Task: estimate the r2SCAN ΔSCF result for N on O's site next to a vacancy of O in β-Ga2O3 (C2/m) (charge -1, on the O site with 3 Ga at 1.84 to 1.94 Å and the O site with 4 Ga at 1.87 to 2.07 Å, atom: N with 4 Ga at 1.86 to 1.98 Å, part of the defect) (remark: such values missed their lab check).
Answer: N 1s core-level binding energy shift relative to substitutional N on the O site in charge state -1 0.25 eV, initial-state contribution to the N 1s core-level shift relative to substitutional N on the O site in charge state -1 0.35 eV and final-state relaxation contribution to the N 1s BE shift (reference: N on the O sublattice at charge -1) -0.10 eV

Q: What does r2SCAN on r2SCAN+rVV10 geometries give for an S atom (bonded to H and C, and to Hf of the surface) of intact adsorbed BuSH on amorphous HfO₂ surface with OH at an areal density of 6.7 nm⁻² (adsorption density 0.84 nm⁻²) (remark: one small patch, and a learned potential made the glass)?
A: The ground-state QTAIM charge of S is -0.09 e, the final-state Bader charge of S, including the core-hole charge is -0.09 e and the ΔN_Bader of the adsorbate (core-hole state minus ground state, overestimates charge transfer) is 0.17.